At the HSE06 hybrid DFT level, a (100) slab of ZnAl in P4/nmm, No. 129 (thickness t = 4.2 Å) (remark: doubtful: it includes the strain energy of another functional's geometry) shows a surface formation energy of 1.01 J m-2. At the HSE06 hybrid DFT level, the (100) surface of BeZn3Se4 in I-42m (8.3 Å film) shows an ionization potential (IP) of 6.51 eV.